ZrMo₂SiC₄(112̄0) slab (space group P3m1, trigonal), 8.5 Å thick layer by r2SCAN+rVV10 => surface formation energy 2.32 J/m²
LaZrNbN₃(100) slab (space group P2₁/m, monoclinic), 11.2 Å thick layer by HSE06 (remark: doubtful: it includes the strain energy of another functional's geometry) => surface formation energy 2.20 J/m²
CaPtAs(112̄0) slab (space group P6̄m2, hexagonal), 6.3 Å thick layer by HSE06 (remark: doubtful: it includes the strain energy of another functional's geometry) => surface formation energy 1.02 J/m²
CrAsTe(001) slab (space group P2₁3, cubic), 6.3 Å thick layer by PET-OMat-S (machine-learned potential) => surface formation energy 0.44 J/m²
IrAu8 (space group I4/mmm), (110) surface, 6.1 Å film by HSE06 (remark: doubtful: it includes the strain energy of another functional's geometry) => surface formation energy 1.01 J/m²
V₇Sn(100) slab (space group I4/mmm, tetragonal), 8.5 Å thick layer by LDA (remark: doubtful: it includes the strain energy of another functional's geometry) => surface formation energy 2.49 J/m²
Pt₂B(010) slab (space group Pnnm, orthorhombic), 8.4 Å thick layer by HSE06 (remark: doubtful: it includes the strain energy of another functional's geometry) => surface formation energy 2.06 J/m²
TiRuPtAl (space group P4mm), (110) surface, 11.1 Å film by r²SCAN => surface formation energy 1.64 J/m²
Mg₂SnSiAs₄(100) slab (space group I4̄, tetragonal), 6.0 Å thick layer by MACE-MPA-0 (machine-learned potential) => surface formation energy 0.55 J/m²
U₂Pd₂Sn(100) slab (space group P4/mbm, tetragonal), 11.2 Å thick layer by PBEsol => surface formation energy 1.64 J/m²
ZnSb2 (space group P21/c), (100) surface, 9.8 Å film by r²SCAN => surface formation energy 0.29 J/m²
Bi₂SbTe(101̄0) slab (space group R3̄m, rhombohedral), 6.6 Å thick layer by r²SCAN (remark: doubtful: it includes the strain energy of another functional's geometry) => surface formation energy 0.41 J/m²
ZrCoSi(001) slab (space group Pnma, orthorhombic), 7.0 Å thick layer by r2SCAN+SOC (remark: doubtful: it includes the strain energy of another functional's geometry) => surface formation energy 2.67 J/m²
Mg₃N₂(112̄0) slab (space group R3̄c, rhombohedral), 5.4 Å thick layer by PBEsol+D3(BJ) (remark: doubtful: it includes the strain energy of another functional's geometry) => surface formation energy 2.05 J/m²
Ti₂TaNb₃(001) slab (space group P1̄, triclinic), 13.8 Å thick layer by r2SCAN-L (remark: doubtful: it includes the strain energy of another functional's geometry) => surface formation energy 2.13 J/m²
Ca₆NiAs₂(101̄0) slab (space group P6̄2m, hexagonal), 6.8 Å thick layer by PET-OMat-S (machine-learned potential) => surface formation energy 0.39 J/m²
LaCuS₂(112̄0) slab (space group P3m1, trigonal), 8.1 Å thick layer by r2SCAN+rVV10 => surface formation energy 0.67 J/m²
Ta₂RuFe₃(101̄0) slab (space group P6₃/mmc, hexagonal), 8.2 Å thick layer by r²SCAN => surface formation energy 2.67 J/m²
YbMn₂Ge₂(100) slab (space group I4/mmm, tetragonal), 7.8 Å thick layer by PBEsol => surface formation energy 1.79 J/m²
Ni₃Fe(0001) slab (space group P6₃/mmc, hexagonal), 8.0 Å thick layer by r²SCAN => surface formation energy 2.21 J/m²
laurionite-type SrHOI(010) slab, 10.5 Å thick layer by PBEsol => surface formation energy 0.48 J/m²
Rb₅Au₃O₂(100) slab (space group Pbam, orthorhombic), 7.3 Å thick layer by r²SCAN => surface formation energy 0.30 J/m²
Pd₂Ni(010) slab (space group Immm, orthorhombic), 9.2 Å thick layer by PET-OMat-S (machine-learned potential) => surface formation energy 1.74 J/m²
Ba₂IrO₄(100) slab (space group I4/mmm, tetragonal), 8.0 Å thick layer by HSE06 (remark: doubtful: it includes the strain energy of another functional's geometry) => surface formation energy 0.88 J/m²
AuCu₂In₄(100) slab (space group C2/m, monoclinic), 7.1 Å thick layer by r2SCAN+SOC => surface formation energy 0.90 J/m²
LiCNS(010) slab (space group Pnma, orthorhombic), 7.3 Å thick layer by PET-OMat-S (machine-learned potential) => surface formation energy 0.06 J/m²
In5PAs4 (space group I4/mmm), (100) surface, 7.9 Å film by WC (remark: doubtful: it includes the strain energy of another functional's geometry) => surface formation energy 0.61 J/m²
Ga2O3 (space group Pbcn), (100) surface, 3.7 Å film by HSE06 => surface formation energy 1.28 J/m²
K₂NaRhF₆(110) slab (space group Fm3̄m, cubic), 11.8 Å thick layer by PET-OMat-S+D3(BJ) (machine-learned potential) => surface formation energy 0.63 J/m²
AuSnAs(100) slab (space group C2, monoclinic), 16.7 Å thick layer by LAK (remark: doubtful: it includes the strain energy of another functional's geometry) => surface formation energy 0.54 J/m²
Sc3Pt4In (space group R-3m), (10-10) surface, 6.6 Å film by r2SCAN+SOC (remark: doubtful: it includes the strain energy of another functional's geometry) => surface formation energy 1.43 J/m²
Ti₃MoN₂(110) slab (space group C2/m, monoclinic), 11.3 Å thick layer by r²SCAN => surface formation energy 2.62 J/m²